Simulation summary

With vdW-DF3-opt2, we obtain for a neutral He interstitial in TaBi6O12 (space group R-3) (38-atom cell, from the pure elements) (remark: doubtful: it includes the strain energy of another functional's geometry) a defect formation energy of 0.48 eV.
With HSE, we obtain for Co_{N}^0 in CoNaK2N6O12 (space group Fm-3) (44-atom cell, from the pure elements) a defect formation energy of 1.13 eV.